Ge on Ga's site with added H near the interface of Si3N4 on the polar faces of GaN, 3.2 Å deep in GaN, interface 1, Ga-face (0001) GaN/Si3N4 | r²SCAN (remark: one site in one model; the passivant doesn't stay bonded at the defect; this method missed its lab check) | d(N-H), q = +2: 1.018 angstrom | harmonic wavenumber of the N-H stretching vibration for charge state +2: 3422 1/cm | anharmonic nitrogen-hydrogen stretching wavenumber, charge +2: 3252 1/cm | harmonic N-D stretch wavenumber at charge state +2: 2501 1/cm | anharmonic fundamental N–²H stretch wavenumber, charge state +2: 2409 1/cm